Computed values

formula, symmetry, method, incompressibility [GPa], lab value
cubic ZrZnF6, -, r²SCAN+rVV10, 93, -
Ni5Se8, No. 12, PET-OMat-S (machine-learned potential), 66, -
MgPd2Ti, No. 123, MACE-MPA-0 (machine-learned potential), 84, -
CuPbO2, No. 123, DFT (PBE), 109, -
Sn2CuCoNb2, No. 156, PET-OMat-S (machine-learned potential), 127, -
SnZrBa2O6, No. 123, rigid-ion Morse (force field), 167, -
GaIn2BiO6, No. 146, SevenNet-l3i5 (machine-learned potential), 145, -
Al2GaY2N5, No. 160, PET-OMAD-S (machine-learned potential), 142, -
WMoTa2Si8, No. 21, MACE-MPA-0 (machine-learned potential), 253, -
YSiGeNbO8, No. 119, DFT-LDA, 218, -
rock-salt TiC, No. 225, DFT (PBEsol), 267, "bulk modulus 242 GPa (cubic, polycrystal, 293 K)"
CaSeO4, No. 63, MACE-MPA-0 (machine-learned potential), 57, -